Simulation summary

TiRh2Ni (space group P4/mmm) | GGA-PBEsol | average DOS within approximately ±0.4 eV of the Fermi level 0.883 states/eV per atom
(1 0 1)-oriented theta-Al₂Cu surface, 3.8 Å film | r2SCAN meta-GGA | surface formation energy 1.26 J/m2
(112̄0)-oriented rhombohedral Y₂ScAlO₆ surface (space group No. 148), 8.2 Å film | HSE03 | computed band gap Eg 4.83 eV
Nb2W2Mo (space group Fmm2), (110) surface, 9.1 Å film | HSE06 hybrid DFT | computed band gap Eg 0.00 eV
monoclinic Ge₂PtS₂Te₂ (space group No. 12), free-standing 2D crystal, 2 layers | r2SCAN meta-GGA | IP 5.85 eV
cubic LiCu₃TiTe₄ (space group No. 215), Li_Ti⁰ center, 36-atom cell, from the pure elements | GGA-PBEsol (remark: doubtful) | formation energy 1.85 eV
(1 1 0)-oriented cubic Mn₂IrAl surface (space group No. 216), 8.3 Å film | r2SCAN meta-GGA | mean NN distance 2.589 Å | z_max − z_min of the slab's atomic positions 6.943 Å | closest atom–atom distance 2.515 Å
(1 0 0)-oriented monoclinic ordered Cd₀.₈Hg₀.₂O surface (space group No. 12), 9.6 Å film | HSE06 hybrid DFT (remark: doubtful) | computed lowest direct band-gap energy E_dir 0.494 eV
(0 1 0)-oriented monoclinic ordered ZnS₀.₂₅Se₀.₇₅ surface (space group No. 8), 9.8 Å film | SevenNet-0 (machine-learned potential) | surface formation energy 0.36 J/m2
orthorhombic RuAgCuO₄ (space group No. 74), Ir_Ru center, 1 in 4 | DFT-LDA | average DOS within approximately ±0.4 eV of the Fermi level 0.674 states/eV per atom | electron spin polarization in an energy window around EF -0.64 % | net spin magnetisation per cell 1.074 Bohr magnetons | max. atomic spin moment ms 0.550 Bohr magnetons
LuFe2Si2 (space group I4/mmm) | r2SCAN meta-GGA | V/N 14.2 Å³/atom
Zn2SiO4-V (space group Imma), Bi substituting for Si, 1 in 4 | r2SCAN+D3(BJ) | net spin magnetisation per cell 0.969 Bohr magnetons | max. atomic spin moment ms 0.259 Bohr magnetons